Simulation summary

Li$_2$ZrTeO$_6$ [R3, #146]
functional: G0W0 with the Bethe-Salpeter equation (from r²SCAN)
lowest zero-momentum exciton energy E$_X$ (G0W0/BSE): 5.00 eV
calculated exciton binding energy included in the optical gap: 0.94 eV